Computed values

We ran PBE+D3(BJ) on hexagonal WMoN2Br2 (space group P-6m2, no. 187) and found that its calculated band gap is 0.00 eV.

We ran r2SCAN meta-GGA on monoclinic SiCO4 (space group P21, no. 4) ((010) in-plane biaxial strain of +2.4%) and found that its mean atomic volume is 11.1 Å^3/atom.

When trigonal CdHgTe2 (space group P3m1, no. 156) ((0001) in-plane biaxial strain of -2%) is calculated with HSE06 hybrid DFT, the calculated direct band gap is 0.421 eV.

We ran DFT (PBEsol) on hexagonal Ta2VN3 (space group P-6, no. 174) ((0001) in-plane biaxial strain of -2.25%) and found that its strain-induced change in total energy is 23.64 meV per atom and its mean in-plane stress σ∥ (positive = tensile) is -16.45 GPa.

When Ga3PAs2 (space group P3m1) is calculated with DFT (PBEsol), the K0 is 74 GPa.

When rhombohedral Al5P2As2Sb (space group R3m, no. 160) is calculated with PET-OMAD-S (machine-learned potential), the K0 is 68 GPa.

When monoclinic HfTi2TaSi8 (space group Pm, no. 6) (at p = 2 GPa) is calculated with DFT (PBEsol), the N(E) within ~0.4 eV of EF is 0.362 states/eV per atom.

When tetragonal LaScNiO4 (space group I4mm, no. 107) is calculated with DFT (PBEsol), the heat of formation is -2.54 eV per atom.

When trigonal InAlAsP (space group P3m1, no. 156) is calculated with DFT (PBE), the theoretical density is 4.123 g cm⁻³, the mean NN distance is 2.458 Å, the unit-cell edge length a is 4.124 Å, the lattice constant c is 6.772 Å and the mean distance between the phosphorus site and the 4 closest atoms is 2.511 Å.

When rhombohedral Ir4Cd (space group R-3m, no. 166) is calculated with vdW-DF, the mean atomic volume is 15.9 Å^3/atom.

We ran DFT (PBEsol) on MgSc2GeO6 (space group P4/mmm) and found that its theoretical density is 4.601 g cm⁻³, its mean NN distance is 1.954 Å, its unit-cell edge length a is 3.700 Å, its lattice constant c is 7.456 Å and its mean distance between the scandium site and the 12 closest atoms is 2.635 Å.

We ran PBE+D3 on a two-dimensional crystal of MgCdI4 and found that its calculated direct band gap is 2.626 eV.